DFT results

With ωB97X-D3(BJ), we obtain for gaseous Al(NMe3) (name: (trimethylamine)aluminium) a ZPE of 3.343 eV. Calculations on gaseous CHF2CHF2 (name: 1,1,2,2-tetrafluoroethane) with ωB97X-D3(BJ) yield a ZPE of 1.258 eV, a lowest harmonic frequency of 85 cm^-1 and a maximum harmonic vibrational wavenumber of 3126 cm^-1. With ωB97X-D3(BJ), we obtain for gaseous IrH2F2⁺ (triplet, rearranged, cation of: difluorodihydridoiridium) a ZPE of 0.578 eV, a lowest harmonic frequency of 123 cm^-1 and a maximum harmonic vibrational wavenumber of 3844 cm^-1. Calculations on gaseous PbCl3⁺ (singlet, cation of: lead trichloride) with ωB97X-D3(BJ) yield a ZPE of 0.091 eV. Calculations on gaseous InMe2(NiPr2) (name: (diisopropylamido)dimethylindium) with ωB97X-D3(BJ) yield a ZPE of 7.268 eV. Calculations on gaseous CoF2⁺ (quintet, cation of: cobalt difluoride) with ωB97X-D3(BJ) yield a ZPE of 0.110 eV. With ωB97X-D3(BJ), we obtain for gaseous Mg(NH2) (name: amidomagnesium) a ZPE of 0.635 eV. With ωB97X-D3(BJ), we obtain for gaseous Ni(EtCp)(OH) (name: (ethylcyclopentadienyl)(hydroxo)nickel) a ZPE of 4.191 eV. With ωB97X-D3(BJ), we obtain for gaseous [(GaBr3)2]⁻ (doublet, rearranged, anion of: gallium tribromide dimer) a ZPE of 0.157 eV, a lowest harmonic frequency of 16 cm^-1 and a maximum harmonic vibrational wavenumber of 322 cm^-1. Calculations on gaseous FeCl2(CO)4 (name: tetracarbonyldichloroiron) with ωB97X-D3(BJ) yield a ZPE of 1.007 eV. Calculations on gaseous TiCl(OMe)2 (name: chlorodimethoxotitanium) with ωB97X-D3(BJ) yield a ZPE of 2.313 eV. With ωB97X-D3(BJ), we obtain for gaseous PdCp(OH)⁻ (doublet, anion of: (cyclopentadienyl)(hydroxo)palladium) a ZPE of 2.559 eV. Calculations on gaseous SnMeBr2⁻ (singlet, anion of: dibromo(methyl)tin) with ωB97X-D3(BJ) yield a ZPE of 0.998 eV, a lowest harmonic frequency of 62 cm^-1 and a maximum harmonic vibrational wavenumber of 3151 cm^-1. With ωB97X-D3(BJ), we obtain for gaseous CoCl2(OH2)⁺ (quintet, cation of: aquadichlorocobalt) a ZPE of 0.749 eV, a lowest harmonic frequency of 52 cm^-1 and a maximum harmonic vibrational wavenumber of 3849 cm^-1. With ωB97X-D3(BJ), we obtain for gaseous Co(CO)2(NO)(PH3)⁻ (doublet, anion of: dicarbonyl(nitrosyl)(phosphine)cobalt) a ZPE of 1.346 eV. Calculations on gaseous TiCl3⁻ (triplet, anion of: titanium trichloride) with ωB97X-D3(BJ) yield a ZPE of 0.080 eV. Calculations on gaseous TiCpH (name: (cyclopentadienyl)hydridotitanium) with ωB97X-D3(BJ) yield a ZPE of 2.395 eV. Calculations on gaseous AlMe2(acac) (name: (acetylacetonato)dimethylaluminium) with ωB97X-D3(BJ) yield a ZPE of 5.061 eV. With ωB97X-D3(BJ), we obtain for gaseous NbI5⁺ (doublet, rearranged, cation of: niobium pentaiodide) a ZPE of 0.107 eV, a lowest harmonic frequency of 9 cm^-1 and a maximum harmonic vibrational wavenumber of 318 cm^-1. Calculations on gaseous SnCl2(OiPr) (name: dichloro(isopropoxo)tin) with ωB97X-D3(BJ) yield a ZPE of 2.741 eV. Calculations on gaseous SiFBrI2⁺ (doublet, cation of: bromofluorodiiodosilane) with ωB97X-D3(BJ) yield a ZPE of 0.179 eV, a lowest harmonic frequency of 76 cm^-1 and a maximum harmonic vibrational wavenumber of 984 cm^-1. With ωB97X-D3(BJ), we obtain for gaseous VH (name: vanadium monohydride) a ZPE of 0.100 eV and an ω<sub>e</sub> of 1608 cm^-1. Calculations on gaseous ZrCl4(NH3)⁺ (doublet, cation of: amminetetrachlorozirconium) with ωB97X-D3(BJ) yield a ZPE of 1.204 eV. With ωB97X-D3(BJ), we obtain for gaseous OsOF4⁺ (doublet, cation of: tetrafluorooxoosmium) a ZPE of 0.384 eV, a lowest harmonic frequency of 101 cm^-1 and a maximum harmonic vibrational wavenumber of 1202 cm^-1.